Calculated properties

Within binary-encounter-Bethe (BEB) theory on Hartree-Fock orbitals with an ωB97M-V threshold, gaseous SiMe2(NMe2) (name: (dimethylamido)dimethylsilicon) (remark: not checked against measurements) is found to have a maximum total electron-impact ionization cross section of 17.1 Å² and an electron energy at the ionization cross section maximum of 71 eV.
Within binary-encounter-Bethe (BEB) theory on Hartree-Fock orbitals with an ωB97M-V threshold, gaseous Mo(CO)3(PF3) (name: tricarbonyl(trifluorophosphine)molybdenum) (remark: not checked against measurements; Hartree-Fock's electronic state may differ from DFT's) is found to have a maximum total electron-impact ionization cross section of 18.1 Å² and an electron energy at the ionization cross section maximum of 94 eV.
gaseous Bi(SiH3)2 (name: bis(silyl)bismuth) was studied in binary-encounter-Bethe (BEB) theory on Hartree-Fock orbitals with an ωB97M-V threshold (remark: not checked against measurements), where its maximum total electron-impact ionization cross section equals 14.4 Å² and its electron energy at the ionization cross section maximum equals 53 eV.
gaseous WOCl4(OMe2) (name: tetrachloro(dimethyl ether)oxotungsten) was studied in binary-encounter-Bethe (BEB) theory on Hartree-Fock orbitals with an ωB97M-V threshold (remark: not checked against measurements; Hartree-Fock's electronic state may differ from DFT's), where its maximum total electron-impact ionization cross section equals 23.3 Å² and its electron energy at the ionization cross section maximum equals 79 eV.
gaseous MgMe (name: methylmagnesium) was studied in binary-encounter-Bethe (BEB) theory on Hartree-Fock orbitals with an ωB97M-V threshold (remark: not checked against measurements), where its maximum total electron-impact ionization cross section equals 7.15 Å² and its electron energy at the ionization cross section maximum equals 50 eV.
Within binary-encounter-Bethe (BEB) theory on Hartree-Fock orbitals with an ωB97M-V threshold, gaseous SiF2(OMe) (name: difluoro(methoxo)silicon) (remark: not checked against measurements) is found to have a maximum total electron-impact ionization cross section of 8.10 Å² and an electron energy at the ionization cross section maximum of 98 eV.
Within binary-encounter-Bethe (BEB) theory on Hartree-Fock orbitals with an ωB97M-V threshold, gaseous AlCl2(StBu) (name: (tert-butanethiolato)dichloroaluminium) (remark: not checked against measurements) is found to have a maximum total electron-impact ionization cross section of 22.1 Å² and an electron energy at the ionization cross section maximum of 70 eV.
Within binary-encounter-Bethe (BEB) theory on Hartree-Fock orbitals with an ωB97M-V threshold, gaseous CI2 (name: diiodomethylene) (remark: not checked against measurements) is found to have a maximum total electron-impact ionization cross section of 12.2 Å² and an electron energy at the ionization cross section maximum of 56 eV.